Simulation summary

According to r²SCAN, Bi4Si3O12 (I-43d) (on the r2SCAN+D4 structure) has an ε$_∞$ of 3.96.
At the HSE06 level, barium nickel fluoride (BaNiF$_4$) (Cmc2$_1$) (geometry from r2SCAN with Grimme's D3 correction) (remark: on the structure from r²SCAN+D3) shows an ε$_∞$ of 2.41.
At the r²SCAN level, langasite-type TaGa$_3$Sr$_3$Si$_2$O$_{14}$ (structure from r2SCAN with the rVV10 vdW correction) shows an ε$_∞$ of 3.24.
Experimentally, EuTe (Fm-3m) has an electronic permittivity of 5.75. According to r²SCAN with independent particles and HSE06's gap, rock-salt EuTe (at the HSE06 geometry) has an ε$_∞$ of 6.68.
According to r²SCAN, β-CrK$_2$O$_4$ has an ε$_∞$ of 2.69.
According to HSE06, barium nickel tantalum oxide (Ba$_3$NiTa$_2$O$_9$) (P$\bar{3}$m1) has an ε$_∞$ of 4.32.
According to BLYP, triclinic Mo$_2$Ag$_2$O$_7$ (remark: it relaxed far from the starting structure) has an ε$_∞$ of 5.01.
According to HSEsol, double perovskite NbAlCa$_2$O$_6$ has an ε$_∞$ of 4.02.
According to PBE+U, sodium tungsten oxide (Na$_2$W$_2$O$_7$) (Cmce) has an ε$_∞$ of 3.12.
At the LDA level, ZnBaP$_2$O$_7$ (P$\bar{1}$) shows an ε$_∞$ of 3.10.
As measured, ZnTe (F-43m) has an electronic permittivity of 7.3 (zincblende). At the HSE06+D3 level, ZnTe (F-43m) shows an ε$_∞$ of 7.32.
At the HSE06 level, orthorhombic FeYO$_3$ (Pnma) (geometry from r2SCAN with Grimme's D3 correction) (remark: on the structure from r²SCAN+D3) shows an ε$_∞$ of 4.96.